Calculated properties

Formula & Space group & Method & ρ$_{calc}$ [g/cm3] & Cohesive energy per atom [eV/atom] & DOS at E$_{F}$ [per eV per atom] \\
\hline
tetragonal Cr-Rh-Al compound Cr$_{10}$Rh$_{3}$Al$_{2}$ & I4/mmm & r2SCAN meta-GGA & 7.20 & 4.04 & 0.486 \\